Calculated properties

Calculations on the etch step (*Ge)2(*GeH)Ge(NH2) + HF(g) → (*Ge)2GeF(NH2) + *GeH2 (HF breaking the Ge-Ge dimer bond) on Ge(100)(2×1) with two H atoms per dimer (one on each Ge) (cell area 1.28 nm²) with HSE06-D3(BJ)//r²SCAN+rVV10 (remark: not checked against measurements) yield an adsorption energy before reaction (negative if bound) of -0.71 eV and a reaction energy (from the separated reactants to the product) of -0.47 eV.

Calculations on the etch step (*O)3Si(NH2) + HCl(g) → (*O)2SiCl(NH2) + *OH (HCl breaking the Si-O back bond) on α-cristobalite SiO<sub>2</sub>(101) surface with 4.9 single silanols/nm² (cell area 1.63 nm²) with rev-vdW-DF2//r²SCAN+rVV10 (remark: not checked against measurements; a proton is already shared or passed in the adsorbed state) yield an adsorption energy before reaction (negative if bound) of -0.80 eV.